First-principles data

(100) Pt2Rh5 surface [I4/mmm, No. 139], 5.4 Å thick layer / HSE06 (remark: doubtful: the cells may differ in a second way, such as a distortion that only some of them made, so their differences needn't come from the stated change) / work function 5.15 eV
(100) Zn4Cu4Hf surface [I4/mmm, No. 139], 8.4 Å thick layer / r²SCAN / work function 4.56 eV
(001) CuAg2 surface [Fmmm, No. 69], 16.4 Å thick layer / HSE06 (remark: doubtful) / work function 4.12 eV
(10-10) Al2Ir surface [P-62m, No. 189], 18.4 Å thick layer / r2SCAN+SOC / work function 4.74 eV
(311) Mn3Ge surface [Pm-3m, No. 221], 6.5 Å thick layer / HSE06 (remark: doubtful) / work function 4.04 eV
(110) HfY2P3 surface [I4/mmm, No. 139], 13.6 Å thick layer / r²SCAN / work function 3.38 eV
(101) AuRh2Hf2 surface [P4/mbm, No. 127], 10.3 Å thick layer / optB86b-vdW / work function 3.99 eV
(001) WRh2O6 surface [P42/mnm, No. 136], 13.5 Å thick layer / PBEsol / work function 4.42 eV
(100) Pt6IrFe surface [I4/mmm, No. 139], 9.6 Å thick layer / PBEsol / work function 5.56 eV
(110) W2Ti surface [I4/mmm, No. 139], 11.1 Å thick layer / HSE06 / work function 4.88 eV
(010) PdIrLa2 surface [P21/m, No. 11], 8.7 Å thick layer / PBEsol / work function 3.09 eV
(110) PtRhRu2 surface [P4mm, No. 99], 7.6 Å thick layer / WC / work function 5.08 eV
PtRh, (10-11) film, parent-cubic {533} orientation, thickness of about 9 Å, with replacement of the outermost platinum by silver / LDA / work function 5.18 eV
Cu2Sb2S5, substitutional Sn on the Sb site in a sheet, substituted fraction x = 1/8 / N12 / work function 5.80 eV
VMo4Ir5 [P4/mmm], (110) surface, 7.7 Å film / r2SCAN+SOC / work function 4.73 eV
Mg3La3Pd2In [P-62m], (10-10) surface, 13.0 Å film / HSE06 / work function 2.78 eV